Calculated properties

[DFT-r2SCAN] Zr substituting for Rh at the Σ3 (111)[1-10] symmetric tilt grain boundary in CsCl-type RhAl, substituting on the most compressed Rh site, one solute atom per 0.61 nm² (remark: not checked against measurements): E_seg vs. substitutional solute in bulk RhAl (E_seg < 0: segregation favored) = -2.04 eV